Calculated properties

We ran GGA-PBEsol on CdHgTe₂ in P3m1 (-3% [112̄0] uniaxial strain) and found that its computed VBM–CBM gap is 0.00 eV.
We ran GGA-PBEsol on SnGe₃ in P4̄m2 (+2% biaxial strain parallel to (110)) and found that its a-axis length is 4.176 angstrom, its c-axis lattice parameter is 6.031 angstrom, its ρ_calc is 5.319 g/cm³, its average distance from each atom to its closest neighbor is 2.547 angstrom, its shortest Sn–X distance (X in the first shell) is 2.636 angstrom and its maximum first-shell Sn–neighbour separation r_max is 2.636 angstrom.
When MgCd₂Te₃ in P3m1 is calculated with GGA-PBEsol (remark: doubtful), the one-third of the trace of the high-frequency dielectric tensor is 7.753.
When Hf₂ZrTiO₈ in I4̄2m (uniaxial ε_[110] = +2%, ε⊥ = 0) is calculated with r²SCAN (remark: doubtful), the average electron effective mass is 2.55 m_0.
When IrCo₂ in Immm (+3% biaxial strain parallel to (010)) is calculated with GGA-PBE, the average volume per atom is 12.4 Å³ per atom.
When CaZrO3 in P4mm is calculated with LDA (remark: doubtful: it includes the strain energy of another functional's geometry), the formation energy from the elements is -3.72 eV/atom. When CaZrO3 (Pnma) is measured, the formation enthalpy is -3.6591 eV/atom (298 K).
When Mg4S2SeTe in P3m1 (-3% biaxial strain in the (0001) plane) is calculated with GGA-PBE, the a-axis length is 4.089 angstrom, the c-axis lattice parameter is 14.13 angstrom, the ρ_calc is 2.986 g/cm³, the average distance from each atom to its closest neighbor is 2.507 angstrom, the shortest Te–X distance (X in the first shell) is 2.695 angstrom and the maximum first-shell Te–neighbour separation r_max is 2.792 angstrom.
We ran MACE-MPA-0 (machine-learned potential) on Al₂SbAs in Pmn2₁ and found that its modulus of rigidity (Hill average) is 28.24 GPa, its polycrystalline Young's modulus (Hill) is 73.54 GPa, its Poisson's ratio (Voigt–Reuss–Hill average) is 0.302, its empirical Vickers hardness estimate is 4.264 GPa, its speed of sound (longitudinal, polycrystalline) is 5.019 km/s and its polycrystalline shear wave velocity is 2.672 km/s.
When GaAlN2 in P3m1 is calculated with LDA, the computed VBM–CBM gap is 2.88 eV.
When Sr₂RuNbO₆ in C2/m is calculated with SevenNet-0 (machine-learned potential), the minimum optical phonon frequency ω_min at the Γ point (imaginary modes negative) is 25.15 cm^-1.
We ran r²SCAN on Fe₂Pt₃Ni₃ in P4̄m2 (remark: doubtful: it includes the strain energy of another functional's geometry) and found that its formation energy from the elements is -0.25 eV/atom.
When ZrSnS₂Se₂ in P3̄m1 is calculated with PBE+D3(BJ) (remark: doubtful: the gap is so narrow that the bands may be crossed or inverted), the computed direct gap Eg,dir is 0.943 eV.
When RuCuAl4 in P4/mmm (+2% biaxial strain in the (001) plane, other dimensions held) is calculated with r²SCAN, the electronic density of states near the Fermi level (within about 0.2 eV) is 0.329 states/eV per atom and the average in-plane stress (σxx + σyy)/2 (tensile > 0) is 4.541 GPa.
When Hf₂NbVN₄ in C2/m (+1.6% [010] uniaxial strain) is calculated with GGA-PBEsol, the net magnetization is 0.05 μB per atom.
When SnGeS₃Se in Ima2 (+1.5% biaxial strain parallel to (001)) is calculated with r²SCAN, the maximum first-shell Se–neighbour separation r_max is 2.682 angstrom and the lattice strain Δd/d0 of the (001) planes is -0.625 %.
When MoTi₃Ge₄ in R3 is calculated with GGA-PBEsol, the computed VBM–CBM gap is 0.00 eV.